DFT results

formula & symmetry & theory & net spin moment [Bohr magnetons per atom] \\
\hline
Ba2Pt9B6 & P6/mmm & DFT-r2SCAN & 0.00 \\